Simulation summary

HSE06+D3(BJ) gives rhombohedral YHBrI (space group R3m) an effective mass of electrons of 0.89 m_e. DFT (LDA) gives RbSnAs (space group P3m1) an effective mass of electrons of 0.16 m_e. DFT (LDA) predicts that trigonal CaGeSeO6 (space group P312) has an effective mass of electrons of 0.55 m_e. r2SCAN-L predicts that orthorhombic ordered Ga0.8Al0.2P (space group Imm2) (remark: doubtful) has an effective mass of electrons of 0.36 m_e. MVS gives trigonal CaMg2P2 (space group P-3m1) an effective mass of electrons of 0.42 m_e. PBEsol+SOC predicts that monoclinic Hg3AsClI2 (space group Pm) (remark: doubtful: the gap is so narrow that the bands may be inverted) has an effective mass of electrons of 0.06 m_e. DFT-PBEsol gives ScSbS2 (space group P1) an effective mass of electrons of 0.52 m_e. DFT-PBEsol predicts that monoclinic Cu2MgSiS4 (space group Pc) has an effective mass of electrons of 0.23 m_e.